{"formula": "a free-standing (011) film of 8 cation layers cut from monoclinic (P21/c) ZrO2", "case": "with 1 × (O added as a peroxide) on each face per 38 Å² cell", "xc": "one-shot HSE06 on r2SCAN+rVV10 orbitals and geometries", "remark": "not checked against measurements; the k-mesh can miss a band edge", "ionisation potential averaged over the two faces [eV]": 7.74, "electron affinity averaged over both surfaces [eV]": 2.57, "calculated band gap (counting any surface states) [eV]": 5.16}
{"formula": "unsupported (110) nanosheet comprising 8 cationic layers of orthorhombic Pca21-HfO2", "case": "polar axis ∥ c, adsorbate-free", "xc": "r2SCAN+rVV10", "remark": "the same calculation in HSE06 missed its lab check; the k-mesh can miss a band edge", "ionisation energy from the bulk band edge (mean of both faces) [eV]": 6.24}
{"formula": "slab model of the antipolar orthorhombic Pbca Hf0.5Zr0.5O2 (011) surface (free-standing, 5 cation layers)", "case": "10.0 x 5.2 x 5.1 Å reference cell for hkl, interleaved Hf and Zr planes, uncovered surfaces", "xc": "one-shot HSE06 on r2SCAN+rVV10 orbitals and geometries", "remark": "not checked against measurements; it may have no barrier to the lower form; only metastable; the k-mesh can miss a band edge", "ionization energy of the surface with the higher vacuum level [eV]": 7.42, "ionization energy of the surface with the lower vacuum level [eV]": 6.85, "depth of the conduction band minimum below the higher of the two surface vacuum levels [eV]": 2.05, "electron affinity relative to the lower of the film's two vacuum levels [eV]": 1.48, "calculated band gap (counting any surface states) [eV]": 5.37}